DFT results

We ran r²SCAN+rVV10 on C$_{32}$H$_{22}$Cd$_2$N$_6$O$_{14}$ (space group #2) and found that its exfoliation energy (E$_{exf}$) is 17.2 meV/Å², its exfoliation energy E$_{exf}$ is 19 meV per atom, its monolayer IP is 7.11 eV and its electron affinity of the monolayer is 4.22 eV.

We ran r²SCAN+rVV10 on C$_{15}$H$_{14}$CoN$_2$O$_4$ (space group #2) and found that its exfoliation energy (E$_{exf}$) is 15.2 meV/Å², its exfoliation energy E$_{exf}$ is 20 meV per atom, its monolayer IP is 4.26 eV and its electron affinity of the monolayer is 3.06 eV.

We ran r²SCAN+rVV10 on CuRh2F11 (space group Iba2) and found that its exfoliation energy (E$_{exf}$) is 11.9 meV/Å², its exfoliation energy E$_{exf}$ is 30 meV per atom, its monolayer IP is 8.86 eV, its electron affinity of the monolayer is 8.68 eV and its monolayer total magnetic moment is 4 μB per formula unit.

When BiSbTeSe$_2$ (space group #160) is calculated with r²SCAN+rVV10, the exfoliation energy (E$_{exf}$) is 20.5 meV/Å², the exfoliation energy E$_{exf}$ is 62 meV per atom, the work function difference ΔΦ between the two faces of the monolayer is 0.64 eV and the layer thickness between outermost atomic planes is 7.03 angstrom.

We ran r²SCAN+rVV10 on AlSiTe (space group #166) and found that its exfoliation energy (E$_{exf}$) is 15.3 meV/Å², its exfoliation energy E$_{exf}$ is 35 meV per atom and its monolayer IP is 5.12 eV.

When Sb2Te2S (space group R-3m) is calculated with r²SCAN+rVV10, the exfoliation energy (E$_{exf}$) is 19.4 meV/Å², the exfoliation energy E$_{exf}$ is 58 meV per atom and the monolayer IP is 5.13 eV.

When BaGaN (space group #51) is calculated with r²SCAN+rVV10, the exfoliation energy (E$_{exf}$) is 60.6 meV/Å², the exfoliation energy E$_{exf}$ is 227 meV per atom, the monolayer work function is 2.66 eV, the layer thickness between outermost atomic planes is 2.89 angstrom and the basal spacing of the crystal is 6.04 angstrom.

When MnCrS$_4$ (space group #10) is calculated with r²SCAN+rVV10, the exfoliation energy (E$_{exf}$) is 21.9 meV/Å², the exfoliation energy E$_{exf}$ is 71 meV per atom, the exfoliation energy E$_{exf}$ referenced to a more stable stacking sequence is 25.9 meV/Å², the monolayer density of states at the Fermi level is 0.38 per eV per atom and the monolayer work function is 6.36 eV.

We ran r²SCAN+U+rVV10 on Mn$_2$Cl$_3$F (space group #12) and found that its exfoliation energy (E$_{exf}$) is 8.8 meV/Å², its exfoliation energy E$_{exf}$ is 32 meV per atom, its exfoliation energy E$_{exf}$ referenced to a more stable stacking sequence is 10.4 meV/Å² and its monolayer IP is 7.28 eV.

When AlSe (aluminium monoselenide) (space group #12) is calculated with r²SCAN+rVV10, the exfoliation energy (E$_{exf}$) is 13.1 meV/Å², the exfoliation energy E$_{exf}$ is 63 meV per atom, the monolayer IP is 5.33 eV and the electron affinity of the monolayer is 3.41 eV.

When ordered CoSe$_{0.5}$S$_{0.5}$ (space group #3) is calculated with r²SCAN+rVV10, the exfoliation energy (E$_{exf}$) is 26.3 meV/Å², the exfoliation energy E$_{exf}$ is 89 meV per atom, the work function difference ΔΦ between the two faces of the monolayer is 0.37 eV, the layer thickness between outermost atomic planes is 2.73 angstrom and the basal spacing of the crystal is 5.17 angstrom.

We ran r²SCAN+rVV10 on InSnBr$_4$Cl (space group #12) and found that its exfoliation energy (E$_{exf}$) is 8.9 meV/Å², its exfoliation energy E$_{exf}$ is 57 meV per atom and its monolayer IP is 6.81 eV.

When PtS$_2$ (platinum disulphide) (space group #186) is calculated with r²SCAN+rVV10, the exfoliation energy (E$_{exf}$) is 21.0 meV/Å², the exfoliation energy E$_{exf}$ is 76 meV per atom and the monolayer IP is 6.68 eV.

We ran r²SCAN+rVV10 on Ag$_2$AuS$_2$ (space group #139) and found that its exfoliation energy (E$_{exf}$) is 34.8 meV/Å², its exfoliation energy E$_{exf}$ is 91 meV per atom, its monolayer density of states at the Fermi level is 0.20 per eV per atom, its monolayer work function is 4.94 eV and its layer thickness between outermost atomic planes is 4.64 angstrom.

When Mg$_2$Ga$_2$Te$_5$ (space group #164) is calculated with r²SCAN+rVV10, the exfoliation energy (E$_{exf}$) is 15.3 meV/Å², the exfoliation energy E$_{exf}$ is 26 meV per atom and the monolayer IP is 4.73 eV.

We ran r²SCAN+rVV10 on Ca$_2$AuSi (space group #160) and found that its exfoliation energy (E$_{exf}$) is 53.9 meV/Å², its exfoliation energy E$_{exf}$ is 212 meV per atom, its monolayer density of states at the Fermi level is 0.67 per eV per atom, its monolayer work function is 2.98 eV and its monolayer total magnetic moment is 0.55 μB per formula unit.